Simulation summary

Within r2SCAN+rVV10, Li2Tl2GeTe4 (Ibam, orthorhombic) is found to have a formation enthalpy of -0.5 eV atom⁻¹. Within r2SCAN+rVV10, ZnGeO3 (Pnma) is found to have a formation enthalpy of -1.8 eV atom⁻¹. Ca4YTe5 (I4/mmm) was studied in r2SCAN+rVV10, where its formation enthalpy equals -1.8 eV atom⁻¹. KPtAg (Imma, orthorhombic) was studied in r2SCAN, where its formation enthalpy equals -0.2 eV atom⁻¹. Li2YSi2 (I4/mmm, tetragonal) was studied in r2SCAN+rVV10, where its formation enthalpy equals -0.5 eV atom⁻¹. Ga2AlN3 (Imm2, orthorhombic) was studied in r2SCAN+D4, where its formation enthalpy equals -1.0 eV atom⁻¹. Within vdW-DF-cx, Sb2OSe2 (P4/nmm, tetragonal) is found to have a formation enthalpy of -0.6 eV atom⁻¹. Within r2SCAN, NiGa5 (I4/mcm, tetragonal) is found to have a formation enthalpy of -0.2 eV atom⁻¹. table salt was studied in HSE06, where its formation enthalpy equals -1.9 eV atom⁻¹. In the lab, it shows a formation enthalpy of -411.15 kJ/mol, or -2.1306 eV/atom (298.15 K). Within r2SCAN, LaAuO2 (R-3m) is found to have a formation enthalpy of -2.4 eV atom⁻¹. Ga2Al4O9 (P-3c1, trigonal) was studied in r2SCANh, where its formation enthalpy equals -2.9 eV atom⁻¹. cadmium thiogallate (CdGa2S4) was studied in HSE06, where its formation enthalpy equals -0.8 eV atom⁻¹. Within r2SCAN, La5Si3O (I4/mcm, tetragonal) is found to have a formation enthalpy of -1.3 eV atom⁻¹. KAg3Al2 (Cmcm, orthorhombic) was studied in r2SCAN, where its formation enthalpy equals -0.1 eV atom⁻¹. Ba4InO (Cmcm) was studied in vdW-DF-cx, where its formation enthalpy equals -1.1 eV atom⁻¹. magnesium metasilicate (P-1, triclinic) was studied in r2SCAN, where its formation enthalpy equals -3.0 eV atom⁻¹. Experimentally, MgSiO3 (enstatite, Pbca) has a formation enthalpy of -1545.6 kJ/mol (298.15 K).